Computed values

Calculations on Rh cluster with 4 atoms on Mo(110) (most favorable stacked or standing-up configuration) with r2SCAN+rVV10 yield a r_min(Rh-Rh) within the cluster of 2.46 Å, a nearest-neighbor distance to a surface Mo atom of 2.41 Å, a sum of the Bader charges of the cluster atoms of -1.72 e, a net Hirshfeld spin moment of the cluster of 0.7 μB and a cluster–support adhesion energy, E_adh (gas-phase cluster fixed in the adsorbed geometry as reference, positive for binding) of 13.21 eV.
With GGA-PBEsol, we obtain for Rh_6 cluster on the bare TiN(111) surface with Ti as the outermost layer (lowest-energy structure lying parallel to the surface) (remark: the slab's magnetism may be an artefact) a r_min(Rh-Rh) within the cluster of 2.77 Å, a nearest-neighbor distance to a surface Ti atom of 2.41 Å, a sum of the Bader charges of the cluster atoms of -4.84 e, a net Hirshfeld spin moment of the cluster of 0.0 μB and a cluster–support adhesion energy, E_adh (gas-phase cluster fixed in the adsorbed geometry as reference, positive for binding) of 27.55 eV.
With r2SCAN+rVV10, we obtain for Rh cluster with 5 atoms on Cu(111) (most favorable stacked or standing-up configuration) a r_min(Rh-Rh) within the cluster of 2.49 Å, a nearest-neighbor distance to a surface Cu atom of 2.48 Å, a sum of the Bader charges of the cluster atoms of -0.28 e, a net Hirshfeld spin moment of the cluster of 6.1 μB and a cluster–support adhesion energy, E_adh (gas-phase cluster fixed in the adsorbed geometry as reference, positive for binding) of 9.09 eV.
Calculations on Rh5 cluster adsorbed on clean AlN(10-10) (most favorable stacked or standing-up configuration) with r2SCAN+rVV10 yield a r_min(Rh-Rh) within the cluster of 2.43 Å, a nearest-neighbor distance to a surface N atom of 2.19 Å, a sum of the Bader charges of the cluster atoms of -0.70 e, a net Hirshfeld spin moment of the cluster of 5.0 μB and a cluster–support adhesion energy, E_adh (gas-phase cluster fixed in the adsorbed geometry as reference, positive for binding) of 8.68 eV.
Calculations on Rh2 cluster adsorbed on clean MgO(100) (lowest-energy structure lying parallel to the surface) with r2SCAN+rVV10 yield a r_min(Rh-Rh) within the cluster of 2.31 Å, a nearest-neighbor distance to a surface O atom of 2.14 Å, a sum of the Bader charges of the cluster atoms of -0.36 e, a net Hirshfeld spin moment of the cluster of 3.8 μB and a cluster–support adhesion energy, E_adh (gas-phase cluster fixed in the adsorbed geometry as reference, positive for binding) of 2.41 eV.
Calculations on rhodium cluster (n = 3) on a monolayer MoSe2 support (lowest-energy structure lying parallel to the surface) with r2SCAN+rVV10 yield a r_min(Rh-Rh) within the cluster of 3.00 Å, a nearest-neighbor distance to a surface Se atom of 2.31 Å, a sum of the Bader charges of the cluster atoms of 0.07 e, a net Hirshfeld spin moment of the cluster of 2.1 μB and a cluster–support adhesion energy, E_adh (gas-phase cluster fixed in the adsorbed geometry as reference, positive for binding) of 5.93 eV.
Calculations on a 4-atom rhodium cluster supported on fluorinated α-Al2O3(0001) at a bridging fluorine coverage of 15.3 nm⁻² (most favorable stacked or standing-up configuration) with r2SCAN+rVV10 yield a r_min(Rh-Rh) within the cluster of 2.42 Å, a nearest-neighbor distance to a surface F atom of 2.61 Å, a sum of the Bader charges of the cluster atoms of 0.07 e, a net Hirshfeld spin moment of the cluster of 6.0 μB and a cluster–support adhesion energy, E_adh (gas-phase cluster fixed in the adsorbed geometry as reference, positive for binding) of 0.54 eV.
With r2SCAN+rVV10, we obtain for Rh3 cluster adsorbed on clean NiAl(110) (lowest-energy structure lying parallel to the surface) a r_min(Rh-Rh) within the cluster of 2.55 Å, a nearest-neighbor distance to a surface Al atom of 2.31 Å, a sum of the Bader charges of the cluster atoms of -2.98 e, a net Hirshfeld spin moment of the cluster of 0.0 μB and a cluster–support adhesion energy, E_adh (gas-phase cluster fixed in the adsorbed geometry as reference, positive for binding) of 10.99 eV.